| Crystal | Symmetry | System | Theory | Result |
|---|---|---|---|---|
| C2TeY4 | R-3m, No. 166 | - | HSE | calculated band gap 0.00 eV |
| AsIn8P6Sb | Pm, No. 6 | neutral vacant phosphorus site (Va_P) (site 2 of 6), 32 atoms/cell | r²SCAN | mean outward shift of the defect site's first shell of neighbours -0.183 Å; largest shift of a host atom 0.860 Å |